| crystal | space group | system | functional | remark | result |
|---|---|---|---|---|---|
| GaP | F-43m | interstitial Ni at the Ga core of the perfect 60° dislocation, Burgers vector 1/2⟨110⟩, line along ⟨110⟩, glide plane (111), core structure: glide set, with a 5/7 ring and a single period, one defect per 15.4 Å of line | DFT (r2SCAN) | - | nearest-neighbour distance of Ni in the bulk, charge state 0 2.26 angstrom; Löwdin charge of Ni in the bulk, charge state 0 0.52 e; bulk defect relaxation volume (q = 0) 6.0 Å^3 |
| InP | F-43m | Ni on In's site at the In core of the 30° Shockley partial, Burgers vector 1/6⟨112⟩, line along ⟨110⟩, glide plane (111), core structure: glide set, with its core atoms paired along the line, one defect per 16.7 Å of line | DFT (r2SCAN) | - | distance between Ni and its closest neighboring atom at the core, charge 0 2.19 angstrom; net atomic charge of Ni at the dislocation core from Löwdin population analysis, charge state 0 0.65 e; local magnetic moment of Ni at the dislocation core, charge state 0 (Hirshfeld partitioning) 0.75 μB; distance of the lowest-energy site from the dislocation core centre, charge state 0 0.7 angstrom; excess Voronoi cell volume in the defect-free core at its preferred segregation site (charge state 0) 4.2 % |
| added nickel atom in amorphous SiO2 with OH/Si = 1/6 | - | for q = +1, averaged over cells with only the lowest-energy site of each counted | DFT (r2SCAN) | this method missed its lab check; the glass is a bond-switching model | nearest-neighbor distance of Ni 2.01 angstrom |
| an extra Ni atom in amorphous SnO2 | - | charge +2, mean over cells' lowest sites | DFT (r2SCAN) | this method missed its lab check; a learned potential made the glass; charge or spin leaves the guest in some cells | nearest-neighbor distance of Ni 1.88 angstrom |